HSE06 gives an O vacancy near the interface of monoclinic ZrO₂ with its (001) face on amorphous SiO₂ (0.6 Å into the amorphous SiO2 from interface 2, at a site bonded to 1 Si + 1 Zr) (remark: one site in one model; shallow levels aren't counted) a stable charge with the Fermi level at the VBM of monoclinic ZrO2 of 2 e and a stable charge with the Fermi level at the CBM of monoclinic ZrO2 of -1 e.